First-principles data

SnSi8C in R3m, at 9 GPa
functional: DFT-LDA
volume: 17.2 Å³ per atom